First-principles data

compound, space group, theory, result
Sc6Sn2CO, Fm-3m, r²SCAN, unscreened plasma energy of free electrons 2.60 eV; lowest plasmon 14.67 eV; sunlight absorbed by an opaque piece 54 %; daylight through a 10 nm film 45 %; mean interband ε2 from 800 to 2500 nm 17
Co3Cu2Ga8, "Cmmm, orthorhombic", r²SCAN, unscreened plasma energy of free electrons 4.76 eV; least unscreened plasma energy over polarisations 4.41 eV; lowest plasmon 15.06 eV; sunlight absorbed by an opaque piece 41 %; daylight through a 10 nm film 26 %; width of hyperbolic range 0.00 eV
CaPd2Zn2, "I4/mmm, tetragonal", r²SCAN, unscreened plasma energy of free electrons 5.32 eV; least unscreened plasma energy over polarisations 4.36 eV; lowest plasmon 6.91 eV; plasmonic quality −ε1/ε2 at 633 nm 1.3; sunlight absorbed by an opaque piece 30 %; daylight through a 10 nm film 39 %
YNiPdIn, "F-43m, cubic", r²SCAN, unscreened plasma energy of free electrons 5.42 eV; lowest plasmon 12.63 eV; plasmonic quality −ε1/ε2 at 633 nm 0.49; sunlight absorbed by an opaque piece 35 %; daylight through a 10 nm film 39 %; mean interband ε2 from 800 to 2500 nm 34